First-principles data

Q: What does r²SCAN+rVV10 give for triclinic C₁₂H₁₃CuNO₃ (P1̄)?
A: The density of states effective mass for electrons is 24 mₑ, the effective density of states in the conduction band at 300 K is 3e+21 cm^-3, the CB1–CB2 separation within the CBM spin channel is 1.11 eV, the hole mass is 6.4 mₑ, the m*_DOS,h is 9.0 mₑ and the VB effective density of states at 300 K is 6.8e+20 cm^-3.

Q: What does r²SCAN+U give for tetragonal RaCrF₄ (I4/mcm)?
A: The density of states effective mass for electrons is 0.63 mₑ, the effective density of states in the conduction band at 300 K is 1.3e+19 cm^-3, the CB1–CB2 separation within the CBM spin channel is 0.48 eV, the hole mass is 37 mₑ, the m*_DOS,h is 26 mₑ and the VB effective density of states at 300 K is 3.3e+21 cm^-3.